DFT results

PBEsol run on hafnium dioxide [I4₁/amd], same cell size and shape as TiO₂ (remark: without LO-TO splitting) finished: highest zone-center phonon = 890 cm-1 [measured: unstrained HfO2 (monoclinic, P21/c): highest zone-centre phonon 774 cm⁻¹ (highest Raman-active mode, Raman spectroscopy)]
PBEsol run on lithium tantalate [Cmcm] finished: calculated smallest direct gap = 3.719 eV [measured: LiTaO3 (R3c): smallest direct gap 4.9 eV (298 K)]
r²SCAN run on KCaCoF6 [P1] finished: largest spin moment on one atom = 3.240 μB
PBEsol run on Co₆TiSiGe₅ [P6mm] finished: calculated band gap = 0.0 eV
PBE run on Nb₄C₃N [Pm3̄m], same cell size and shape as Zr₄C₃N finished: calculated band gap = 0.0 eV
PET-OMat-S (machine-learned potential) run on La₂Co₂AlAs [P4mm] finished: volume = 21 Å³/atom
r²SCAN run on ZrSi₂N₄ [Pm] finished: volume = 12 Å³/atom
PBEsol run on Cd₂Zn₆S₇Se [Cm], (010) in-plane biaxial strain of +1.5% finished: electron effective mass = 0.14 m_e
SevenNet-0+D3(BJ) (machine-learned potential) run on MgSnO2 [P4mm] finished: formation energy = -1.8 eV/atom
RPBE run on HfSi₃C₄ [R3m] finished: volume = 12 Å³/atom
r²SCAN run on NbWHf₂O₈ [Cm] finished: mean distance from the Hf site to its 6 nearest neighbours = 2.074 Å
PBEsol run on anhydrous sodium sulfate-V (remark: doubtful) finished: hole mass (harmonic mean over directions) = 4.133 m_e
PBE run on Li2HfWO6 [C2], -0.8% uniaxial strain along [001] finished: lattice constant a = 5.118 Å, lattice constant b = 9.789 Å, lattice constant c = 5.089 Å, density = 6.277 g/cm³, mean distance to the nearest neighbour = 1.977 Å, shortest distance from O to its first shell of neighbours = 1.922 Å
PBEsol run on Fe₅Co₃Mn₂ [P4/mmm], same cell size and shape as Fe₅Co₃Pt₂ finished: density of states within about 0.2 eV of the Fermi level = 0.874 states/eV per atom, spin polarisation near the Fermi level = -7.72 %, largest spin moment on one atom = 2.743 μB
MACE-MPA-0 (machine-learned potential) run on NiCuAl2 [P4/mmm], -4.5% biaxial strain in the (110) plane, other dimensions held finished: energy relative to the unstrained cell = 65.77 meV/atom, mean in-plane stress, positive in tension = -21.45 GPa
PBEsol run on potassium dichloroargentate [P3̄m1] finished: bulk modulus = 34 GPa